Calculated properties

crystal; space group; system; measured; functional; remark; result
fct FePt(110) surface; -; film thickness 9.5 Å; -; DFT (LDA); doubtful; spin polarisation near the Fermi level -45.99 %
V3GeN; Cmcm; B_N defect, site fraction 1/6; -; DFT-PBEsol; -; substitution energy 2.1 eV
α-cristobalite GeO2(001) surface; -; film thickness 11.0 Å; bulk GeO2 (amorphous): optical gap = 5.6 eV (absorption edge, fused glass); HSE06@PBE; -; calculated band gap 3.7 eV
LaTaO4(010) surface; P2/c; film thickness 11.3 Å; -; PBE0@PBE; -; calculated smallest direct gap 6.814 eV